Computed values

r2SCAN+U+rVV10 predicts that the (110) surface of Cu5FeO8 (space group F-43m) has a γ_surf of 1.44 J/m².

G0W0@r2SCAN (with r2SCAN's spin-orbit coupling added) gives Bi2Si3O9 (space group P63/m) a calculated lowest direct energy gap at the G0W0 level including spin–orbit interaction of 5.83 eV and a calculated E_g,dir − E_g (G0W0+SOC) of 0.00 eV.

r²SCAN gives LaNiC2 (space group Amm2) a magnetic moment per atom of 0.00 Bohr magnetons per atom.

r²SCAN predicts that the (11-29) surface of Y2Cu7 (space group R-3m) has a γ_surf of 1.42 J/m².

r²SCAN gives BaMnCuAs2 (space group I-4m2) an elongation of the Wulff shape of 1, a flatness of the equilibrium crystal shape of 1.371, a weighted surface energy γ̄ (Wulff shape) of 0.61 J/m², an E_f of a 5 nm nanoparticle of -0.687 eV per atom and a sphericity of the Wulff shape of 0.87.

Experimentally, Y2Se3 (Fddd) has a density of 5.13 g/cm³. HSE predicts that Y2Se3 (space group Fddd) has a calculated minimum direct band gap of 2.21 eV, a calculated density of 4.74 g/cm³ and an energy relative to the most stable decomposition products of -101 meV/atom.

r²SCAN gives the (101) surface of BeIn2SiN4 (space group I-42m) (remark: may be polar) a γ_surf of 1.93 J/m².

r²SCAN gives the (100) surface of Ag2SnTe2S (space group Cmc2_1) a VBM depth below vacuum of 5.13 eV.

r²SCAN gives the (116) surface of ZrCu2Al5 (space group I4/mmm) a γ_surf of 1.38 J/m².

HSE06, as a correction to r2SCAN+rVV10 predicts that the (110) surface of HgBeSe2 (space group I-42d) has an ionisation energy calculated with HSE06 of 6.05 eV and a hybrid-functional (HSE06) electron affinity at the most stable facet of 4.15 eV.

r2SCAN+rVV10 predicts that Al7SbSi16O42(O2)3 (space group P1) has a mean atomic volume of 12.0 A^3/atom.

the study of a defect (r2SCAN+rVV10, against HSE06's band edges) predicts that Al on C's site in C5H7ON3S·3H2O (space group P-1) has a defect formation energy at mid-gap under the most favorable growth conditions of 4.20 eV.

r²SCAN gives MgHf4N5 (space group I4/m) a bulk modulus B_0 of 259 GPa.

GGA-PBEsol predicts that He in an interstitial position (He_i) in Cu4Si (space group I4/m) has a binding energy of a single interstitial He atom of -3.90 eV, a change in cell volume induced by one extra helium atom of 12.2 Å^3 and a change in total magnetic moment of the cell on adding one He atom of 0.00 Bohr magnetons.

r²SCAN predicts that the (011) surface of Cu21Ag19 (space group P1) has a γ_surf of 1.15 J/m².

r²SCAN predicts that the (001) surface of lisiguangite (BiCuPtS3) has a VBM depth below vacuum of 5.13 eV.

rev-vdW-DF2 gives YGa7Se20 (space group Cm) a magnetic moment per atom of 0.00 Bohr magnetons per atom.

r²SCAN gives a neutral O vacancy defect (VO) in walstromite (BaCa2Si3O9) (in the oxygen-rich limit) a defect formation energy of 5.65 eV.

r²SCAN predicts that CoIr (space group Pmma) has a calculated density of 16.50 g/cm³, an energy relative to the most stable decomposition products of 39 meV/atom, an atomisation energy per atom of 5.89 eV per atom and a DOS at E_F of 0.94 per eV per atom.

r2SCAN+rVV10 gives DyAsTe (space group Pnma) (remark: 4f moments left out) a magnetic moment per atom of 0.00 Bohr magnetons per atom.

r²SCAN gives the (10-17) surface of SmThN2 (space group R-3m) a γ_surf of 1.38 J/m².

r2SCAN+rVV10 predicts that Hf2FeSi2 (space group C2/m) has a magnetic moment per atom of 0.00 Bohr magnetons per atom.

HSE predicts that HoAgS2 (space group P3m1) (remark: 4f levels left out) has a calculated bandgap of 3.08 eV.

HSE gives Bi2S6O21 (space group P-1) a calculated bandgap of 5.95 eV.